reaction MoH(Cp)* → Mo(Cp)* + H* on Mo(110) / rev-vdW-DF2 (remark: this method missed its lab check) / transition-state energy relative to the adsorbed reactant 0.33 eV
reaction Al(CH3CH(CH2)CH3)(hfac)* → Al(CH3CH(CH2)CH3)* + hfac* on Al-terminated θ-CuAl2(001), hfac: hexafluoroacetylacetonate / RPBE//rev-vdW-DF2 (remark: the barrier may be too low, as DFT didn't follow the whole path) / transition-state energy relative to the adsorbed reactant 1.18 eV